First-principles data

At the r²SCAN level, sanmartinite (zinc tungstate) ((010) in-plane biaxial strain of -1%) shows an electron effective mass of 1.30 electron masses.
According to SCAN, barium metasilicate (BaSiO3) (space group #166) ((0001) in-plane biaxial strain of +1.5%) has an electron effective mass of 0.41 electron masses.
At the r2SCAN+D4 level, cinnabar-type mercuric oxide shows an electron effective mass of 1.71 electron masses.
At the r²SCAN level, RbKSnCl6 (space group #82) shows an electron effective mass of 0.58 electron masses.
At the WC level, Mg2ScVO6 (space group #146) shows an electron effective mass of 3.34 electron masses.
According to TM, As2SSe2 (space group #166) (uniaxial strain ∥ [11-20]: -1.2%) has an electron effective mass of 0.15 electron masses.
According to HLE17, BeZnSn2As4 (space group #121) has an electron effective mass of 0.05 electron masses.
At the r2SCAN+rVV10 level, SnPbCd2Br4I4 (space group #2) shows an electron effective mass of 0.60 electron masses.
According to r²SCAN, InAlPSb (space group P2221) has an electron effective mass of 0.13 electron masses.
According to GGA-PBEsol, InGaS3 (space group #169) (uniaxial strain ∥ [0001]: -3%) has an electron effective mass of 0.21 electron masses.
At the MN15-L level, NaLiSc2S4 (space group P3m1) (-4.5% biaxial strain in the (0001) plane) shows an electron effective mass of 0.76 electron masses.
According to LAK, RbCrTeO6 (space group #149) (at a pressure of 5 GPa) has an electron effective mass of 3.71 electron masses.